First-principles data

Compound	Symmetry	Case	Theory	Electronic DOS in a window of about ±0.2 eV centered on the Fermi energy [states/eV per atom]
MgYNi2Ga2(10-10) surface	No. 164	7.2 Å film	DFT-PBEsol	0.570